formula; system; theory; remark; XPS chemical shift ΔE_b of the Ga 2p level relative to its mean in the defect-free film [eV]
amorphous In-Ga-O with In:Ga = 3:1; "Ga atom (neighbours O at 1.82, 1.85 and 1.86 Å; H at 1.56 Å; nearest metal Ga at 3.01 Å; 1.56 Å from the defect) at an O vacancy holding two H (charge +2; as one H on metal and a hydroxyl; the missing O was bonded to 2 In and 2 Ga; nearest metals Ga at 1.8 Å, In at 2.4 Å, Ga at 2.4 Å, In at 2.4 Å and Ga at 3.4 Å)"; HSE06 ΔSCF on r2SCAN geometries; "not checked against measurements; a learned potential made the glass; without the cell's charged background, about 0.2 eV higher per unit of positive charge"; -0.21